Calculated properties

RPBE + harmonic transition-state theory on rescaled r²SCAN geometries and vibrations run on dititanium nitride [P4₂/mnm], interstitial Cl (Clᵢ) diffusion, in its stable configuration Cl displaces N and occupies its site, along [001], where diffusion is fastest, Cl₂ pressure of 1 bar, dilute limit assumed, compound formation neglected (remark: not checked against measurements; the lowest interstitial has a host atom off its site, which may take a high barrier to reach; in the undisturbed crystal it would dissolve less, bind to vacancies more strongly and perhaps move faster; one saddle of the network is mostly a move of host atoms, with an assumed prefactor; reaching this path from the most stable site may cost more) finished: base-10 logarithm of the permeability in atoms per meter per second at 100 °C = -15.5, base-10 logarithm of the permeability in atoms per meter per second at 400 °C = -1.0, base-10 logarithm of the permeability in atoms per meter per second at 800 °C = 5.8
RPBE + harmonic transition-state theory on rescaled r²SCAN geometries and vibrations run on NbAl3 [I4/mmm], N migration by the interstitial mechanism, in the fastest direction, within the (001) plane, under 1 bar of N2, as if the solution stayed dilute and no compound formed (remark: not checked against measurements) finished: base-10 logarithm of the permeability in atoms per meter per second at 100 °C = -12.7, base-10 logarithm of the permeability in atoms per meter per second at 400 °C = 1.2, base-10 logarithm of the permeability in atoms per meter per second at 800 °C = 7.7
r²SCAN+rVV10 + harmonic transition-state theory on rescaled r²SCAN geometries and vibrations run on titanium [P6₃/mmc], interstitial Cl (Clᵢ) diffusion, direction of maximum diffusivity, lying in (001), in 1 bar HCl + 1 bar H₂, extrapolated from the dilute limit ignoring compound formation (remark: not checked against measurements) finished: base-10 logarithm of the permeability in atoms per meter per second at 100 °C = -1.8, base-10 logarithm of the permeability in atoms per meter per second at 400 °C = 6.5, base-10 logarithm of the permeability in atoms per meter per second at 800 °C = 10.5
RPBE + harmonic transition-state theory on rescaled r²SCAN geometries and vibrations run on nickel monosilicide [Pnma], interstitial C (Cᵢ) diffusion, along the [100] axis of most rapid transport, exposed to CH₄ and H₂ at 1 bar each, treated as a dilute solid solution with no compound precipitation (remark: not checked against measurements; one hop wasn't confirmed by a DFT saddle, so a barrier may be higher; reaching this path from the most stable site may cost more) finished: base-10 logarithm of the permeability in atoms per meter per second at 100 °C = -38.3, base-10 logarithm of the permeability in atoms per meter per second at 400 °C = -8.9, base-10 logarithm of the permeability in atoms per meter per second at 800 °C = 5.0
r²SCAN + harmonic transition-state theory run on Al3 Ni2 [P-3m1], interstitial P (Pᵢ) diffusion, ground state P_Al with the Al atom pushed out, fast direction lying in (001), p(PH₃) = p(H₂) = 1 bar, infinite dilution, compound formation suppressed (remark: not checked against measurements; one saddle of the network is mostly a move of host atoms, with an assumed prefactor) finished: base-10 logarithm of the permeability in atoms per meter per second at 100 °C = -1.3, base-10 logarithm of the permeability in atoms per meter per second at 400 °C = 9.7, base-10 logarithm of the permeability in atoms per meter per second at 800 °C = 14.9
RPBE + harmonic transition-state theory on rescaled r²SCAN geometries and vibrations run on Al1 N1 Ti2 [P6₃/mmc], interstitial B (Bᵢ) diffusion, direction of maximum diffusivity, lying in (001), in 1 bar B₂H₆ + 1 bar H₂, extrapolated from the dilute limit ignoring compound formation (remark: not checked against measurements) finished: base-10 logarithm of the permeability in atoms per meter per second at 100 °C = 1.8, base-10 logarithm of the permeability in atoms per meter per second at 400 °C = 13.1
r²SCAN+rVV10 + harmonic transition-state theory on rescaled r²SCAN geometries and vibrations run on vanadium disilicide [P6₂22], interstitial Br (Brᵢ) diffusion, resting configuration: Br substituting for Si, displaced Si atom pushed off its site, maximum-diffusivity direction within the (001) plane, P_Br₂ = 1 bar, dilute solution assumed, no compound formed (remark: not checked against measurements; the lowest interstitial has a host atom off its site, which may take a high barrier to reach; in the undisturbed crystal it would dissolve less, bind to vacancies much more strongly and perhaps move faster; the small cell strains the saddle, raising its energy) finished: base-10 logarithm of the permeability in atoms per meter per second at 100 °C = -113.7, base-10 logarithm of the permeability in atoms per meter per second at 400 °C = -55.6, base-10 logarithm of the permeability in atoms per meter per second at 800 °C = -28.6
r²SCAN+rVV10 + harmonic transition-state theory on rescaled r²SCAN geometries and vibrations run on RuAl [Pm-3m], I migration by the interstitial mechanism, at rest I takes a site of Al and pushes that atom out, under 1 bar each of HI and H2, as if the solution stayed dilute and no compound formed (remark: not checked against measurements; the lowest interstitial has a host atom off its site, which may take a high barrier to reach; the small cell strains the interstitial, raising its energy; the small cell strains the saddle, raising its energy; reaching this path from the most stable site may cost more) finished: base-10 logarithm of the permeability in atoms per meter per second at 100 °C = -117.6, base-10 logarithm of the permeability in atoms per meter per second at 400 °C = -57.6, base-10 logarithm of the permeability in atoms per meter per second at 800 °C = -29.6